Calculated properties

According to RS-DDH, monoclinic MgHg2Cl6 (C2/m) has a calculated Eg^dir of 4.691 eV.